Simulation summary

formula, symmetry, system, theory, remark, energy of substitution [eV]
Cu2GeSe3, Cm, "Bi substituting for Ge, 1 in 5", r²SCAN, doubtful: it includes the strain energy of another functional's geometry, 0.4
WMo3Se2Te6, P3m1, "Fe substituting for W, 1 in 4", PET-OMat-S (machine-learned potential), doubtful: it includes the strain energy of another functional's geometry, 1.2
La2Al3In, "Pmm2, orthorhombic", "Hg_{Al} (next to 3 Al), on 1 of 12 sublattice sites", PBE+D3(BJ), doubtful: it includes the strain energy of another functional's geometry, -0.1
rock-salt lithium chloride, -, "Mg_{Li}, on 1 of 16 sublattice sites", PET-OMat-S (machine-learned potential), -, 2.2
Ga3AlN4, "P3m1, trigonal", "C_{N} (site 1 of 4), on 1 of 16 sublattice sites", PBE+D3(BJ), doubtful: it includes the strain energy of another functional's geometry, 3.8
fluorite-type barium fluoride, -, "Y_{Ba}, on 1 of 8 sublattice sites", r²SCAN, -, 1.6
CuAlGe2P4, I-4, "Sn substituting for Al, 1 in 4", DFT-LDA, doubtful: it includes the strain energy of another functional's geometry, 2.0
TiTaSi2, "Immm, orthorhombic", "Hf_{Ti}, on 1 of 8 sublattice sites", DFT-LDA, doubtful: it includes the strain energy of another functional's geometry, 0.3
Bi4I3Br, Cm, "Pb substituting for Bi (site 3 of 4), 1 in 12", r2SCAN+rVV10, doubtful: it includes the strain energy of another functional's geometry, 0.0
Ta2NbIr, "Fm-3m, cubic", "W_{Nb}, on 1 of 8 sublattice sites", GGA-PBEsol, -, 0.4
NbMoS4, P-6m2, "Ta substituting for Nb, under +3% of biaxial strain in the (0001) plane, 1 in 4", PBE+D3(BJ), -, -0.1
Al4Se3S, P3m1, "Sn substituting for Al (site 2 of 4), 1 in 16", MACE-MPA-0+D3(BJ) (machine-learned potential), -, 0.6
Hf2S3Se, "P3m1, trigonal", "As_{S} (site 3 of 3), on 1 of 12 sublattice sites", r2SCAN+D3(BJ), -, 2.9
cubic La2O3, Ia-3, "Y substituting for La (site 2 of 2), 1 in 16", GGA-PBEsol, -, -0.3
yavapaiite-type BaGeP2O8, "C2/m, monoclinic", "Cl_{O} (4-fold site), on 1 of 24 sublattice sites", SevenNet-0+D3(BJ) (machine-learned potential), -, 2.6
C11b molybdenum digermanide, -, "Ga_{Ge}, on 1 of 18 sublattice sites", GGA-PBEsol, doubtful: it includes the strain energy of another functional's geometry, 0.0